DFT results

vacuum-separated Hf0.5Zr0.5O2 (-111) slab containing 6 cation layers and constructed from the monoclinic structure (space group P21/c), Hf and Zr in alternate planes, bare, doped with 2 N for O and 1 O vacancy per 44 Å² cell, dopants in the second cation layer / PBEsol on r2SCAN+rVV10 geometries (remark: not checked against measurements; includes a move of the O vacancy to the surface) / dissolution energy of N from NH3 with formation of H2O 2.507 eV per N / doping-induced change in the vacuum level difference (dopant-side surface minus opposite surface) -0.52 eV